First-principles data

Calculations on monoclinic GeSiO4 [C2, #5] with GW (G₀W₀@PBE) yield a computed band gap of 7.39 eV.